Calculated properties

Nb2O5 [P2/m]
functional: r2SCAN
energy relative to the I4/mmm structure: -137.4 meV/atom